DFT-PBEsol predicts that a Sn_As center in Nb3AsTe3 [P63/m] (on 1 of 6 sublattice sites) has an electronic density of states near the Fermi level (within about 0.4 eV) of 0.435 states/eV per atom.

DFT-PBEsol predicts that Ge substituting for Ga in Mn2IrGa [P4/mmm] (1 in 8) (remark: not the ground state; doubtful: the average over energy may be far from the value at the Fermi level itself, and can even change the other way) has an electronic density of states near the Fermi level (within about 0.4 eV) of 0.858 states/eV per atom and a degree of spin polarisation around EF of 5.87 %.

PBEsol+DMFT predicts that a Ge_Bi center in BaLaNiBiO6 [Cm] (on 1 of 4 sublattice sites) has a maximum long-time d-shell magnetic moment in the paramagnetic phase of 1.584 μ_B and a maximum short-time (τ = 0) d-shell moment of 1.739 μ_B.

DFT (LDA) gives the (10-10) ZrNb2CN2 surface [P-3m1] (10.9 Å slab) a vacuum work function of 4.3 eV.

DFT (r2SCAN) gives an O_i (q = 0) center in Mg14NbGa [P-6m2] (vs. pure elements, 32 atoms/cell) an E_form of -4.7 eV.

hybrid DFT (HSE06) predicts that InGaSe3 [Cc] has a unit-cell parameter a of 7.006 angstrom, a lattice constant b of 12.14 angstrom, a unit cell dimension c of 7.016 angstrom, a ρ of 5.033 g/cc, a mean nearest-neighbor separation of 2.427 angstrom and a lattice angle β of the conventional cell of 111.2 deg.

MS0 gives a Sb_In (q = 0) center (site 2 of 3) in In3GaAl4Sb8 [Pm] (32 atoms per supercell) a calculated HOMO-LUMO gap of 0.000 eV.

r²SCAN+SOC gives Pb2ZrNbO6 [R3m] an electronic density of states near the Fermi level (within about 0.4 eV) of 0.455 states/eV per atom.

hybrid DFT (HSE06) predicts that the (100) Ti5ZnSb2 surface [I4/mcm] (10.4 Å slab) has a vacuum work function of 4.2 eV.

MS-B86bl gives a (11-20) film of YIr2O6 (about 10 Å thick (on the ordered crystal's own axes), with S for the outermost O) a vacuum work function of 5.4 eV.

hybrid DFT (HSE06) gives Y5AuTe4 [I4/m] an electronic density of states near the Fermi level (within about 0.2 eV) of 0.254 states/eV per atom.

RS-DDH gives tetragonal scheelite bismuth orthovanadate a calculated widest band gap in the vicinity of the Fermi level of 3.353 eV and a calculated HOMO-LUMO gap of 3.353 eV.

N12-SX gives the (100) calcium aluminum silicon nitride surface [P21] (14.7 Å slab) (remark: doubtful: it includes the strain energy of another functional's geometry) a surface energy σ of 1.6 J m⁻².

r²SCAN+D3(BJ)-ATM gives a Br_Se center (site 5 of 5) in Ta2Pt2Se5Te3 [P3m1] (on 1 of 20 sublattice sites) a ΔE_sub of 0.1 eV.

GW (G₀W₀@r²SCAN) predicts that a N_O center in BaBe2ZnB2O6F2 [P-3] (5.56% N doping) has a calculated HOMO-LUMO gap of 3.928 eV.

DFT-PBEsol predicts that a Ba_i (q = 0) center in Ba4NiSbO8 [Cmmm] (28 atoms per supercell) has a total spin moment ms of the cell of 4 μ_B and a maximum local spin moment of 1.498 μ_B.

r²SCAN+SOC predicts that the (100) CaRhBi surface [Pnma] (3.6 Å slab) has an ionisation energy of 3.3 eV.

DFT (r2SCAN) predicts that ScMo2In4 [I4/mmm] has a V/N of 20 Å³/atom.

DFT-PBEsol gives a (11-20) slab of CuCoS2 (approximately 12 Å thick, indexed in the unit cell of the ordered structure) an electron affinity (EA) of 5.3 eV.

r²SCAN-L gives Pd3PtIn4 [Im-3m] a calculated band gap Eg of 0.0 eV.

DFT (r2SCAN) gives the (100) Cs2SnCl4Br2 surface [I4/mmm] (11.3 Å slab) an electron affinity (EA) of 4.5 eV.

DFT-PBEsol gives a V_Se (q = 0) center (site 2 of 3) in La3MnGaSe7 [P63] (24 atoms per supercell) (remark: not the ground state) a total spin moment ms of the cell of 10 μ_B and a maximum local spin moment of 4.260 μ_B.

PET-MAD-S 1.6 (machine-learned potential) predicts that Rb2BaCd2Se2S2 [Cm] has a V/N of 33 Å³/atom.

HISS gives Ta substituting for U in KU2Se6 [Immm] (25% Ta) a total spin moment ms of the cell of 6.32 μ_B and a maximum local spin moment of 1.959 μ_B.